Simulation summary

r²SCAN+rVV10 run on amorphous HfO2 with F (rearranged, 3.3 HF adsorbed per nm²), A = 1.20 nm² per surface cell (remark: a rebuilt layer, which a real surface needn't reach; from a provisional projection; one patch of a glass that a learned potential made) finished: mean F–Hf pair ICOHP for added F located more than 0.6 Å below the topmost of its 2 bonded Hf = -3.57 eV, bond order (ICOBI) averaged over the bonds from added F to its Hf neighbours (2 bonded, one or more over 0.6 Å higher than the F) = 0.36